DFT results

orthorhombic Mn2HfWO8 in No. 65 | GGA-PBEsol | Debye temperature from elastic constants: 473.4 K
Ta4VPd in Amm2, +2% uniaxial strain along [100] | MACE-MPA-0 (machine-learned potential) | atomic volume: 17 Å^3/atom
orthorhombic SiCP2 in No. 31 | LDA (remark: doubtful: it includes the strain energy of another functional's geometry) | enthalpy of formation: 0.4 eV per atom
tetragonal Pb2Cd2SnS5 in No. 107, ε_biax = +1% in the (110) plane, all other strains zero | GGA-PBEsol | E_strained − E_unstrained: 1.836 meV per atom | average of the two in-plane principal stresses (tension taken as positive): 1.388 GPa
tetragonal Ti2InGe in No. 123 | GGA-PBEsol | single-crystal elastic constant C13: 77.72 GPa | single-crystal elastic constant C33: 200.7 GPa | single-crystal elastic constant C44: 66.76 GPa | ν_VRH: 0.353 | longitudinal sound velocity v_l (polycrystalline): 4.914 km/s | polycrystalline transverse sound velocity: 2.343 km/s
orthorhombic LaScNb2Si2 in No. 46 | HSE | density of electronic states g(E) within roughly 0.4 eV on either side of the Fermi level: 0.537 states/eV per atom
tetragonal oxygen (O) in No. 139, 4 GPa, relaxed from I4/mmm | r2SCAN-L | density of electronic states g(E) within roughly 0.2 eV on either side of the Fermi level: 0.379 states/eV per atom | average Fermi velocity: 5.640 10⁵ m/s
C4H12Br4FeAs in F-43m, at 2 GPa | HSE06+D3 | hole eff. mass (directional harmonic avg.): 0.877 m₀ | maximum site-projected spin moment: 3.929 μ_B
rhombohedral Pb3HgS2Se2 in No. 160 | GW (G0W0@r2SCAN) | computed band gap: 1.2 eV
CrF5 in C2/m, on the lattice of MoF5 | HSE06+D3(BJ) | maximum site-projected spin moment: 1.046 μ_B
LiTiSe2 in P-3m1, at 4 GPa | WC | density of electronic states g(E) within roughly 0.2 eV on either side of the Fermi level: 0.529 states/eV per atom | average Fermi velocity: 3.719 10⁵ m/s
tetragonal YCoGa5 in No. 123 | r²SCAN | density of electronic states g(E) within roughly 0.2 eV on either side of the Fermi level: 0.252 states/eV per atom